{"compound": "Gd6Cu2Al", "space_group": "Immm", "method": "r2SCAN", "theoretical density [g cm⁻³]": 7.63, "decomposition energy (negative if stable) [meV/atom]": 34, "atomisation energy per atom [eV/atom]": 4.11, "density of states at the Fermi level [per eV per atom]": 0.86}